Computed values

Formula	Space group	System	Theory	Remark	Result
Al₅B₂P₂As₅	R3m	+3% biaxial strain in the (0001) plane	PBEsol	doubtful: the gap is so narrow that the bands may be inverted	effective mass of electrons 0.25 m0
RbYIn₂I₆	R3	-	GW (G₀W₀@r2SCAN)	-	computed lowest direct bandgap 4.402 eV
Al₃B₃Sb₄As₂	P3m1	-2.4% biaxial strain in the (0001) plane	AM05	-	average DOS within approximately ±0.4 eV of the Fermi level 0.181 states/eV per atom; energy difference ΔE with respect to the unstrained lattice 7.419 meV/atom; mean in-plane stress σ∥ (positive = tensile) -2.605 GPa
Hf₄O₄TeS₃	I4mm	-	r2SCAN	-	effective mass of electrons 0.40 m0
SnZr₃Se₆Te₂	P3m1	at 4.5 GPa	r2SCAN+rVV10	-	unit-cell parameter a 3.768 Å; lattice constant c 24.02 Å; calculated density 6.305 g/cm³; mean nearest-neighbor separation 2.706 Å
MoMnIrGe	F4̄3m	-	RPA@PBEsol	doubtful: it includes the strain energy of another functional's geometry	formation energy per atom -0.23 eV per atom
V₂MoGe	Ama2	-	LDA	doubtful: it includes the strain energy of another functional's geometry	formation energy per atom -0.38 eV per atom
Fe₂MnNiGe₈	Immm	-	r2SCAN	-	computed band gap 0.00 eV
Ti₅CuAl₄	P4/mmm	-	SevenNet-l3i5 (machine-learned potential)	-	formation energy per atom -0.37 eV per atom
Ba₂PtHgN	P4/mmm	-	HSE06	-	lowest zone-centre optic mode frequency (negative when imaginary) 36.00 cm⁻¹
GdHfN₂	R3̄m	-	PBEsol	-	volume per atom 12.8 Å³ per atom
Y3Tl	Pm-3m	-	TPSS	-	volume per atom 28.3 Å³ per atom
CuO	R3m	+2.4% biaxial strain in the (0001) plane, other dimensions held	PBEsol	-	average DOS within approximately ±0.2 eV of the Fermi level 1.270 states/eV per atom; energy difference ΔE with respect to the unstrained lattice 10.88 meV/atom; mean in-plane stress σ∥ (positive = tensile) 6.577 GPa
Li₂BeSiTe₄	P1	+1.5% biaxial strain in the (001) plane	HSE06	doubtful	reciprocal of the direction-averaged inverse hole effective mass 0.609 m0
TiPt2Al	P4/mmm	on the lattice of TiCu2Al	HSE06	-	average DOS within approximately ±0.2 eV of the Fermi level 0.566 states/eV per atom; ⟨vF⟩ 4.386 10⁵ m/s
Co₂Ni₉As	P4/mmm	-1.6% biaxial strain in the (001) plane	r2SCAN	-	computed band gap 0.00 eV
Lu₂IrCo	P4/mmm	at 2.5 GPa	PBEsol	-	magnetic moment per atom 0.08 μB/atom
Tl2MnSnTe4	I-42m	-2% biaxial strain in the (001) plane	BLYP	-	largest on-site spin moment 4.482 μB
Cu4In3Bi	C2/c	-	PBEsol	-	volume per atom 18.8 Å³ per atom
TaMnIrNi	Pmmm	-	HSE06	-	magnetic moment per atom 0.71 μB/atom
Sc₃NiZn₂	P4/mmm	-	PBEsol	-	calculated density 5.271 g/cm³; mean nearest-neighbor separation 2.781 Å; unit-cell parameter a 3.218 Å; lattice constant c 9.863 Å; average distance from the Ni site to its 8 nearest neighbors 2.728 Å
RbMgAuTe₂	I4̄m2	-	PET-MAD-S 1.6 (machine-learned potential)	-	formation energy per atom -0.88 eV per atom
Sr₂BiTaO₆	Fm3̄m	-	SevenNet-l3i5 (machine-learned potential)	-	lowest zone-centre optic mode frequency (negative when imaginary) -201.0 cm⁻¹
Sc₃IrZn₂	I4/mmm	+2% biaxial strain in the (001) plane, other dimensions held	r2SCAN	-	average DOS within approximately ±0.4 eV of the Fermi level 0.548 states/eV per atom; energy difference ΔE with respect to the unstrained lattice 10.01 meV/atom; mean in-plane stress σ∥ (positive = tensile) 4.519 GPa
TaZr₂C	Cmmm	-	r2SCAN	-	formation energy per atom -0.36 eV per atom
Ni2Al3	I4/mmm	-	r2SCAN	-	average DOS within approximately ±0.2 eV of the Fermi level 0.247 states/eV per atom
Ga₂Al₃PAs₄	Imm2	-	PET-OMat-S (machine-learned potential)	without LO-TO splitting	maximum zone-center phonon frequency (no LO-TO splitting) 408 cm⁻¹
LuFe4Zn8	Fmm2	-	PBE	-	largest on-site spin moment 2.070 μB
Y₂ScAlO₆	R3̄	-	PBEsol	-	effective mass of electrons 0.83 m0
In₂GaAlN₄	Amm2	+0.5% uniaxial strain along [100]	PBEsol	-	median ħω of optical transitions 5.725 eV; energy difference ΔE with respect to the unstrained lattice 0.228 meV/atom; uniaxial normal stress (compression negative) 1.062 GPa
HfZrN2	C2/m	+0.5% biaxial strain in the (001) plane	PET-OMAD-S (machine-learned potential)	-	energy difference ΔE with respect to the unstrained lattice 0.819 meV/atom; mean in-plane stress σ∥ (positive = tensile) 2.241 GPa
CsMg4SbAs2	P4/mmm	-1% biaxial strain in the (100) plane	PBEsol	-	reciprocal of the direction-averaged inverse hole effective mass 0.483 m0; energy difference ΔE with respect to the unstrained lattice 1.332 meV/atom; mean in-plane stress σ∥ (positive = tensile) -0.634 GPa